transition-state theory on r²SCAN+rVV10 run on bare Pt(111), HfCl4 adsorbed on a full inhibitor layer of trimethoxy(propyl)silane (bound by Si(nPr)(OMe)3 → SiC6H15O3* + ½ H2; 1.8 per nm²), 1.67 nm² cell (remark: not checked against measurements; with estimated vibrations) finished: log10 of the prefactor of molecular desorption in s⁻¹ (250 °C) = 17.2, log10 of the rate constant of molecular desorption in s⁻¹ (150 °C) = 1.5, log10 of the rate constant of molecular desorption in s⁻¹ (250 °C) = 4.5, log10 of the rate constant of molecular desorption in s⁻¹ (350 °C) = 6.5
transition-state theory on r²SCAN+rVV10 run on AlN(0001), with NH2 on three in four of the top Al atoms and NH3 on the rest, carrying the product of Mo(C6H6)2 → Mo(C6H6)* + C6H6, H2 adsorbed, 1.00 nm² cell (remark: not checked against measurements; the polar slab has an unscreened field; the precursor's own reaction is doubtful) finished: log10 of the prefactor of molecular desorption in s⁻¹ (250 °C) = 11.3, log10 of the rate constant of molecular desorption in s⁻¹ (150 °C) = 11.7, log10 of the rate constant of molecular desorption in s⁻¹ (250 °C) = 11.6, log10 of the rate constant of molecular desorption in s⁻¹ (350 °C) = 11.5, log10 of the rate constant of molecular desorption in s⁻¹ (450 °C) = 11.5